formula  space group  method  result
Ba2CeMoO6  I4/m  r2SCAN+U  ⟨q_Bader⟩(Ba) 1.58 e; ⟨q_Bader⟩(Ce) 2.31 e; ⟨q_Bader⟩(Mo) 2.37 e; ⟨q_Bader⟩(O) -1.31 e
MgZrRhGa  F4̄3m  r²SCAN  ⟨q_Bader⟩(Mg) 1.59 e; ⟨q_Bader⟩(Zr) 1.41 e; ⟨q_Bader⟩(Rh) -1.97 e; ⟨q_Bader⟩(Ga) -1.03 e
Y₂Co₁₄Ga₃  R3m  r²SCAN  ⟨q_Bader⟩(Y) 1.69 e; ⟨q_Bader⟩(Co) -0.21 e; ⟨q_Bader⟩(Ga) -0.17 e
ScHfCu₄  P4/mmm  r²SCAN  ⟨q_Bader⟩(Sc) 1.52 e; ⟨q_Bader⟩(Hf) 1.45 e; ⟨q_Bader⟩(Cu) -0.74 e
LaPd₂Cu₃  P6/mmm  r²SCAN  ⟨q_Bader⟩(La) 1.57 e; ⟨q_Bader⟩(Pd) -0.61 e; ⟨q_Bader⟩(Cu) -0.11 e
Sr2MgAg6  P-3m1  r²SCAN  ⟨q_Bader⟩(Sr) 1.37 e; ⟨q_Bader⟩(Mg) 1.32 e; ⟨q_Bader⟩(Ag) -0.68 e
Cu₂AlSe₂S  Cc  r²SCAN  ⟨q_Bader⟩(Cu) 0.53 e; ⟨q_Bader⟩(Al) 2.24 e; ⟨q_Bader⟩(Se) -1.09 e; ⟨q_Bader⟩(S) -1.12 e
BaSrHfO4  I4mm  r²SCAN  ⟨q_Bader⟩(Ba) 1.53 e; ⟨q_Bader⟩(Sr) 1.61 e; ⟨q_Bader⟩(Hf) 2.65 e; ⟨q_Bader⟩(O) -1.45 e
Ca₂ZnF₈  P1̄  r²SCAN  ⟨q_Bader⟩(Ca) 1.70 e; ⟨q_Bader⟩(Zn) 1.60 e; ⟨q_Bader⟩(F) -0.63 e
Sr₂Ca₂CuCo₃O₁₂  Pm  r2SCAN+U  ⟨q_Bader⟩(Sr) 1.62 e; ⟨q_Bader⟩(Ca) 1.63 e; ⟨q_Bader⟩(Cu) 1.40 e; ⟨q_Bader⟩(Co) 1.75 e; ⟨q_Bader⟩(O) -1.10 e
Fr₂AmB₂O₇  C2/c  r²SCAN  ⟨q_Bader⟩(Fr) 0.91 e; ⟨q_Bader⟩(Am) 2.64 e; ⟨q_Bader⟩(B) 2.41 e; ⟨q_Bader⟩(O) -1.33 e
La₄InBiO  Cmcm  r2SCAN+rVV10  ⟨q_Bader⟩(La) 1.26 e; ⟨q_Bader⟩(In) -1.85 e; ⟨q_Bader⟩(Bi) -1.76 e; ⟨q_Bader⟩(O) -1.43 e
Pb₃IrO₇  Cmcm  r²SCAN  ⟨q_Bader⟩(Pb) 1.81 e; ⟨q_Bader⟩(Ir) 1.98 e; ⟨q_Bader⟩(O) -1.06 e
NaCaAsO₄  Pnma  r²SCAN  ⟨q_Bader⟩(Na) 0.88 e; ⟨q_Bader⟩(Ca) 1.64 e; ⟨q_Bader⟩(As) 2.78 e; ⟨q_Bader⟩(O) -1.33 e
Y₂Ru₂Ir₃B₄  Fmmm  r²SCAN  ⟨q_Bader⟩(Y) 1.80 e; ⟨q_Bader⟩(Ru) -0.23 e; ⟨q_Bader⟩(Ir) -0.98 e; ⟨q_Bader⟩(B) -0.05 e
Ba2Pt4Zn5  Fmmm  r²SCAN  ⟨q_Bader⟩(Ba) 1.31 e; ⟨q_Bader⟩(Pt) -1.08 e; ⟨q_Bader⟩(Zn) 0.34 e
Zr8Ni3Au  C222  r²SCAN  ⟨q_Bader⟩(Zr) 0.76 e; ⟨q_Bader⟩(Ni) -1.40 e; ⟨q_Bader⟩(Au) -1.92 e
CoPt₃  Pmm2  r²SCAN  ⟨q_Bader⟩(Co) 0.69 e; ⟨q_Bader⟩(Pt) -0.23 e
YMo₂F₁₁  Ibam  r2SCAN+U  ⟨q_Bader⟩(Y) 2.46 e; ⟨q_Bader⟩(Mo) 2.69 e; ⟨q_Bader⟩(F) -0.71 e
Er3B5O12  Pmna  r²SCAN  ⟨q_Bader⟩(Er) 2.25 e; ⟨q_Bader⟩(B) 2.43 e; ⟨q_Bader⟩(O) -1.57 e
SiAs₄Te₇  P3̄m1  r2SCAN+rVV10  ⟨q_Bader⟩(Si) 0.44 e; ⟨q_Bader⟩(As) 0.18 e; ⟨q_Bader⟩(Te) -0.17 e
Sr₈PdAu₂  C2/m  r²SCAN  ⟨q_Bader⟩(Sr) 0.96 e; ⟨q_Bader⟩(Pd) -2.63 e; ⟨q_Bader⟩(Au) -2.52 e
C₁₃H₁₉NO₂  Cc  r2SCAN+rVV10  ⟨q_Bader⟩(C) 0.14 e; ⟨q_Bader⟩(H) 0.09 e; ⟨q_Bader⟩(O) -1.22 e; ⟨q_Bader⟩(N) -1.06 e
Ac3FeO6  Cmc21  r2SCAN+U  ⟨q_Bader⟩(Fe) 1.72 e; ⟨q_Bader⟩(Ac) 2.26 e; ⟨q_Bader⟩(O) -1.42 e
ScIrAl₅  P4/mmm  r²SCAN  ⟨q_Bader⟩(Sc) 1.34 e; ⟨q_Bader⟩(Ir) -5.19 e; ⟨q_Bader⟩(Al) 0.77 e
V₂Ni₅Ru  Pbam  r²SCAN  ⟨q_Bader⟩(V) 1.16 e; ⟨q_Bader⟩(Ni) -0.35 e; ⟨q_Bader⟩(Ru) -0.60 e
BaSr2GaO4F  I4/mcm  r²SCAN  ⟨q_Bader⟩(Ba) 1.59 e; ⟨q_Bader⟩(Sr) 1.60 e; ⟨q_Bader⟩(Ga) 1.79 e; ⟨q_Bader⟩(O) -1.43 e; ⟨q_Bader⟩(F) -0.87 e
BiRu₂O₇  I2₁2₁2₁  r²SCAN  ⟨q_Bader⟩(Bi) 2.24 e; ⟨q_Bader⟩(Ru) 2.16 e; ⟨q_Bader⟩(O) -0.94 e
MgRh₁₄Ir  P4/mmm  r²SCAN  ⟨q_Bader⟩(Mg) 1.61 e; ⟨q_Bader⟩(Rh) -0.10 e; ⟨q_Bader⟩(Ir) -0.19 e
FePdAs₆  C2/m  r²SCAN  ⟨q_Bader⟩(Fe) 0.28 e; ⟨q_Bader⟩(Pd) -0.14 e; ⟨q_Bader⟩(As) -0.02 e
SrCuPdF₆  C2  r2SCAN+U  ⟨q_Bader⟩(Sr) 1.75 e; ⟨q_Bader⟩(Cu) 1.46 e; ⟨q_Bader⟩(Pd) 1.30 e; ⟨q_Bader⟩(F) -0.75 e
AgNbF₆  P3̄1c  r²SCAN  ⟨q_Bader⟩(Ag) 0.88 e; ⟨q_Bader⟩(Nb) 3.15 e; ⟨q_Bader⟩(F) -0.67 e